| Formula | Symmetry | Case | Functional | Remark | Result |
|---|---|---|---|---|---|
| Co3Ga2 | P4/mmm | (110) surface, 5.9 Å film | HSE03 | doubtful: the cells may be in different spin or electronic states, so their differences needn't come from the stated change | workfunction 4.3 eV |
| tetragonal CuPtZr4 | I422 | - | rev-vdW-DF2 | doubtful: it includes the strain energy of another functional's geometry | ΔEf -0.5 eV/atom |
| trigonal F6GaInMn(11-20) surface | P312 | 8.1 Å film | PBEsol | - | conduction band minimum below the vacuum level 3.2 eV |
| Cs2ZnSnTe3Se | Cm | - | HSE06 | - | D_calc 4.960 g cm⁻³; mean nearest-neighbor separation 2.893 Å; unit-cell edge length a 7.279 Å; length of lattice vector b 12.74 Å; c lattice constant 7.512 Å; lattice parameter β (conventional cell) 118.8 deg |
| monoclinic H4N2TeZn | P21 | neutral hydrogen-site vacancy (V_H) (site 1 of 4), 32-atom cell | PBEsol | - | M_tot per cell 1 Bohr magnetons |
| orthorhombic Ag2BaGeS4 | I222 | neutral germanium-site vacancy (V_Ge), 32-atom cell, from the pure elements | HSE06 | doubtful: it includes the strain energy of another functional's geometry | energy of formation 4.8 eV |
| triclinic As4Ga3In5Sb4 | P1 | neutral arsenic on the gallium site (As_Ga) (site 2 of 3), 32-atom cell, from the pure elements | PBEsol | - | energy of formation 1.3 eV |
| Ba2VO4 | I4/mmm | (001) surface, 6.6 Å film | r2SCAN | - | conduction band minimum below the vacuum level 0.7 eV |
| hexagonal Rh3W | P63/mmc | sodium dopant on a tungsten site (Na_W), 1 in 6 | HSE06 | - | D(E) averaged from about 0.4 eV below to about 0.4 eV above EF 0.518 states/eV per atom |
| layered perovskite SRO214 | - | - | HSE06 | - | D(E) averaged from about 0.4 eV below to about 0.4 eV above EF 0.366 states/eV per atom |
| triclinic SbP (antimony monophosphide) | P-1 | sheet, 4 layers | rVV10 | doubtful | energy of cleavage 0.4 J/m^2 |
| tetragonal BaCaPb | P4/nmm | - | r2SCAN | - | conduction-band effective mass 0.18 m₀ |